{"compound": "amorphous multicomponent oxide with In, Ga and Zn cations in a mole ratio of 2:1:2", "system": "Zn atom (bonded to 4 O at 1.90 to 2.04 Å), quenched structure 3, no defects", "method": "HSE06 on r2SCAN geometries", "remark": "such values missed their lab check; a learned potential made the glass", "⁶⁷Zn NQCC (C_Q) [MHz]": -18.7}
{"compound": "amorphous multicomponent oxide with In, Ga and Zn cations in a mole ratio of 3:1:1", "system": "O atom (bonded to 3 In and 1 Ga; 2.94 Å from the defect) at an O vacancy holding one H (charge -1; as H on metal; the missing O was bonded to 2 In and 1 Ga; nearest metals Ga at 1.9 Å, In at 2.2 Å, In at 2.5 Å, In at 3.5 Å and In at 3.7 Å)", "method": "HSE06 on r2SCAN geometries", "remark": "such values missed their lab check; a learned potential made the glass; it may ionize in a larger cell; metals trap two of the electrons, and in HSE06 such forms are almost never as stable as charge +1", "nuclear quadrupole coupling constant C_Q of ¹⁷O [MHz]": -2.10}
{"compound": "N₂ adspecies on the Si termination of CoSi₂(111)", "method": "rev-vdW-DF2", "remark": "this method missed its lab check", "adsorption energy, with more negative values meaning stronger binding [eV]": -0.09, "formation energy relative to NH₃(g) and H₂(g) [eV]": 1.59}
{"compound": "gas-phase DEA reaction RhBr₃ + e⁻ → RhBr₂⁻ + Br", "method": "B2GP-PLYP-D3(BJ)//ωB97X-D3(BJ)", "remark": "not checked against measurements; a ground state's spin is unsure", "thermodynamic threshold energy at 0 K [eV]": -1.44}
{"compound": "monoclinic HfO₂", "system": "Mo_{Hf} defect, charge -3, spin 1/2, about C1 symmetry, nucleus: Hf with 7 O at 1.99 to 2.41 Å and 1 Mo at 2.74 Å, 2.74 Å from the atom with the most spin", "method": "DD-PBE0 on HSE06 geometries", "remark": "this charge is never the stable one", "spin-up minus spin-down electron count in the atom's Voronoi cell [electrons]": -0.072}
{"compound": "GaN", "space_group": "P63mc", "system": "Al on Ga's site at the I1 stacking fault on (0001), charge 0", "method": "r²SCAN", "aluminum Bader net charge at the nearest site to the fault plane [e]": 2.50, "shortest interatomic distance from Al at the site adjacent to the fault plane (closest site) [Å]": 1.895, "aluminum Bader net charge away from the fault (bulk-like site) [e]": 2.50, "dNN(Al) far from the fault [Å]": 1.896, "relaxation volume far from the fault [Å3]": -2.0}
{"compound": "monoclinic ZrO₂(-111), hydroxylated (4.5 bridging OH per nm²)", "system": "tricarbonyl(2,3-dimethylbutadiene)ruthenium adsorbed, 1.33 nm² periodic slab model", "method": "r2SCAN+rVV10", "change in the surface-normal dipole moment per cell on adsorption, positive if its positive end is on the vacuum side [e Å]": -0.14, "zero-point energy correction to the adsorption energy [eV]": 0.01, "adsorption entropy ΔS_ads at 250 °C and 1 bar, harmonic approximation [J/(mol K)]": -192}
{"compound": "O vacancy with added 2 H near the interface of amorphous Al2O3 on β-Ga2O3(-201)", "system": "1.1 Å into the β-Ga2O3 from interface 1", "method": "r²SCAN", "remark": "one site in one model; a metastable level in HSE06; the passivant doesn't stay bonded at the defect; includes a wider rearrangement of the stack; the same calculation in HSE06 missed its lab check", "thermodynamic transition level ε(+4/+3) relative to the β-Ga₂O₃ VBM [eV]": 1.78, "thermodynamic transition level ε(+3/+2) relative to the β-Ga₂O₃ VBM [eV]": 1.31}
{"compound": "low-density amorphous structure of InGaZnO₄ at 4.75 grams per cubic centimetre", "system": "O atom (neighbours Ga at 1.82 Å (which has 4 O), In at 2.10 Å (5 O), In at 2.13 Å (6 O)), quenched structure 2, no defects", "method": "HSE06 ΔSCF on r2SCAN geometries", "remark": "not checked against measurements; a learned potential made the glass", "O 1s XPS binding energy shift vs. the mean over O atoms in the defect-free film [eV]": -0.15}
{"compound": "amorphous Si₃N₄ with 4.3×10¹⁴ cm⁻² NH₂ and 4.3×10¹⁴ cm⁻² NH", "system": "reaction [C2H3O2]* + Ru(EtCp)(NC4H4) → EtCp* + [C2H3O2]Ru(NC4H4) (Ru(EtCp)(NC4H4) = (ethylcyclopentadienyl)(pyrrolyl)ruthenium) at a full inhibitor layer of acetic acid (bound by AcOH + NH2* → C2H3O2* + NH3; 4.3 per nm²), 10 Pa gas pressure, 1.16 nm² cell", "method": "transition-state theory on ωB97M-V//r2SCAN+rVV10", "remark": "not checked against measurements; from a constrained structure, not a true saddle; its edge-sharing tetrahedra may be unusually reactive; one patch of a glass that a learned potential made; the slab has a lower form; with estimated vibrations", "log10(k/s⁻¹) from the adsorbed state at 250 °C": -41.7}
{"compound": "Ga-substituted 4H-SiC (P63mc, 2.78% of Si atoms replaced, dopant density 1.3×10²¹ cm⁻³)", "system": "neutral dopants periodically arranged on hexagonal sites (4 C neighbors, symmetry 3m), undoped lattice constants from r2SCAN, SOC omitted", "method": "TASK on r2SCAN geometries", "remark": "the same calculation in HSE06 missed its lab check; another form is close in energy, and other methods may prefer it; the mass is rough, as the band is strongly mixed", "optical (conductivity) effective mass of holes [m_e]": 1.08, "ħω_p [eV]": 1.31}
{"compound": "the gas-phase dissociation BiI2 → BiI + I", "method": "PBE0-D3(BJ)//ωB97X-D3(BJ)", "remark": "not checked against measurements", "bond strength (BDE, 0 K) [eV]": 1.80}
{"compound": "an isolated pair of neutral Mo and Rh atoms", "system": "lowest electronic state found, relative to the separate atoms", "method": "scalar-relativistic Hartree-Fock", "remark": "not checked against measurements", "interatomic potential at 0.3 Å [eV]": 11133.1, "interatomic potential at 0.35 Å [eV]": 7640.0, "interatomic potential at 0.4 Å [eV]": 5324.5, "interatomic potential at 0.45 Å [eV]": 3751.7, "interatomic potential at 0.5 Å [eV]": 2731.4, "interatomic potential at 0.6 Å [eV]": 1556.7}
{"compound": "amorphous multicomponent oxide with In, Ga and Zn cations in a mole ratio of 10:1:1", "system": "O atom (bonded to 4 In; 2.92 Å from the defect) at interstitial H (charge -1; as a hydroxyl; nearest metals In at 2.6 Å, In at 2.7 Å, In at 2.7 Å, In at 2.8 Å and In at 2.9 Å)", "method": "r²SCAN", "remark": "such values missed their lab check; a learned potential made the glass; it may ionize in a larger cell; metals trap two of the electrons, and in HSE06 such forms are almost never as stable as charge +1", "nuclear quadrupole coupling constant C_Q of ¹⁷O [MHz]": 1.24, "EFG asymmetry parameter η": 0.68}
{"compound": "C-covered Ru(10-15) surface (atomic C adlayer)", "system": "periodic surface cell of 1.35 square nanometres", "method": "rev-vdW-DF2", "remark": "the surface itself rearranges; lies above a mixture of thinner and denser layers in rev-vdW-DF2", "adsorbate formation energy averaged over the layer, 11.8 nm⁻², with chemical potentials set by CH₄(g) and H₂(g) [eV]": 1.52}
{"compound": "face-centered cubic Ir", "system": "Vac_{Ir}-mediated Ga_{Ir} diffusion, path: the lowest for long-range travel", "method": "r²SCAN", "remark": "the same calculation in PBEsol missed its lab check", "lowest principal component of the activation elastic dipole tensor, transition state minus the orientation average of the ground state (positive if the crystal expands) [eV]": -1.9, "intermediate principal value of the saddle-point elastic dipole tensor relative to the orientation-averaged ground state (positive = expansive) [eV]": 3.9, "ΔP_max, largest principal elastic dipole of the transition state after subtracting the orientation-averaged ground-state dipole (positive for dilatation of the crystal) [eV]": 15.6}